compound	space group	case	theory	remark	result
monoclinic InAl5As5Sb	#8	neutral As monovacancy (V_As) (site 2 of 5), supercell size: 36 atoms	DFT (LDA)	doubtful	total spin moment m_s of the cell 0.188 Bohr magnetons; max. atomic spin moment m_s 0.009 Bohr magnetons
cubic Ba2TiSnO6	#225	vanadium replacing Sn, 1 in every 4 substituted	DFT-PBEsol	-	total spin moment m_s of the cell 1 Bohr magnetons
La2H2Cl3I	P3m1	neutral F interstitial, 32-atom cell	r²SCAN+rVV10	doubtful	total spin moment m_s of the cell 1 Bohr magnetons; max. atomic spin moment m_s 0.271 Bohr magnetons
rhombohedral YSiO	#166	neutral Si monovacancy (V_Si), supercell size: 24 atoms	DFT (LDA)	-	total spin moment m_s of the cell 0.000 Bohr magnetons; max. atomic spin moment m_s 0.000 Bohr magnetons